Ru(0001) (clean surface), surface Ru atom (bonded to 9 Ru, and to O of the adsorbate; 0.1 Å above the adsorbate-free surface's top heavy atom; one of 3 alike) beside intact adsorbed Hf(OtBu)4, surface concentration Γ = 0.63 nm⁻²
functional: r2SCAN on r2SCAN+rVV10 geometries
Bader charge of Ru (ground state): 0.15 e
Bader charge of Ru (with the core hole, counting its charge): -0.14 e
range of the initial-state Ru 3d5/2 shifts over the like atoms (highest less lowest): 0.06 eV